DFT results

crystal & case & functional & remark & result \\
\hline
N$_{2}$O on N(CH$_{3}$)$_{2}$-precovered Mo(110) (4.5 N(CH$_{3}$)$_{2}$/nm²) & periodic surface cell of 1.12 square nanometres & rev-vdW-DF2 & an adsorbed state may be short-lived; it may split as it lands & net QTAIM charge on the adsorbate -1.50 e; work-function difference between the surface with and without the adsorbate 0.38 eV; largest harmonic frequency of the adsorbed species 1256 cm^-1 \\
Si2H6 adsorbed on Si-terminated Mo3Si(110) precovered with 17.0 O per nm² & 1.35 nm² cell & rev-vdW-DF2 & the surface itself rearranges; the layer rearranges into a lower form than its reference; it may split as it lands; the layer has a lower arrangement that the search missed; the search may have missed a lower arrangement of the layer; may include a further rebuilding of the surface & net QTAIM charge on the adsorbate 0.10 e; work-function difference between the surface with and without the adsorbate -1.05 eV; largest harmonic frequency of the adsorbed species 2225 cm^-1 \\
CHCHCCO on the (100) surface of rhodium & - & rev-vdW-DF2 & - & net QTAIM charge on the adsorbate -0.58 e; adsorption-induced work function shift Δφ for a surface area of 1.16 nm² per adsorbate 0.03 eV; largest harmonic frequency of the adsorbed species 2995 cm^-1 \\
H2 adsorbed on Ru(10-15) precovered with 2.4 PhEt per nm² & 1.69 nm² cell, PhEt: ethylbenzene & rev-vdW-DF2 & an adsorbed state may be short-lived; it may split as it lands & net QTAIM charge on the adsorbate 0.00 e; work-function difference between the surface with and without the adsorbate 0.00 eV; largest harmonic frequency of the adsorbed species 4267 cm^-1 \\